ZrCoNiZn(110) surface in F4̄3m, 4.2 Å film | r²SCAN (remark: doubtful) | electronic DOS in a window of about ±0.2 eV centered on the Fermi energy: 0.630 states/eV per atom
LaRhPdSbAs, (100)-oriented film, about 9 Å thick (on the ordered crystal's own axes) | WC | electronic DOS in a window of about ±0.2 eV centered on the Fermi energy: 0.603 states/eV per atom
Ti5TaN6 in C2/m, (010) surface, 4.5 Å film | r²SCAN | electronic DOS in a window of about ±0.2 eV centered on the Fermi energy: 0.564 states/eV per atom
HfIrSn in F4̄3m | vdW-DF-cx | electronic DOS in a window of about ±0.2 eV centered on the Fermi energy: 1.331 states/eV per atom | average Fermi velocity: 2.586 10⁵ m/s
VGeSb, (100) film, about 7 Å thick (on the ordered crystal's own axes) | r²SCAN | electronic DOS in a window of about ±0.2 eV centered on the Fermi energy: 0.321 states/eV per atom | spin polarisation near the Fermi level: -64.38 % | maximum local spin moment: 1.874 μB
Fe₂PtPdNi₂(101) surface in P4/mmm, 10.2 Å film | HSE | electronic DOS in a window of about ±0.2 eV centered on the Fermi energy: 0.412 states/eV per atom | spin polarisation near the Fermi level: -37.01 %
CaYPt₂, (110)-oriented film, about 10 Å thick (on the ordered crystal's own axes), with Cd for the outermost Ca | GGA-PBEsol (remark: doubtful) | electronic DOS in a window of about ±0.2 eV centered on the Fermi energy: 0.471 states/eV per atom
Ni7GaP2 in I4/mmm, (100) surface, 5.4 Å film | r²SCAN+rVV10 | electronic DOS in a window of about ±0.2 eV centered on the Fermi energy: 0.571 states/eV per atom